PBEsol predicts that LuMnNO (P4/mmm, #123) (remark: not the ground state) has a net magnetic moment μ of 1.1 μB/atom.

HSE06+D3(BJ) gives TiNBr (R-3m, #166) (-1% uniaxial deformation along [11-20]) a theoretical direct band gap of 2.229 eV, a strain-induced change in total energy of 0.757 meV atom⁻¹ and a uniaxial tensile stress (negative in compression) of -1.600 GPa.

SevenNet-l3i5 (machine-learned potential) predicts that Ru2Ga3 (I4/mmm, #139) (remark: without LO-TO splitting) has a top zone-centre optical mode of 254 cm-1.

HSE06 gives ordered Mg0.2Cd0.8S0.4Se0.6 (Imm2, #44) (-3% (001) biaxial strain) a theoretical electronic band gap of 1.9 eV.